Crystal  Space group  Method  Formation energy from the elements [eV atom⁻¹]
Zn2OS  Pmmn  DFT (PBEsol)  -0.9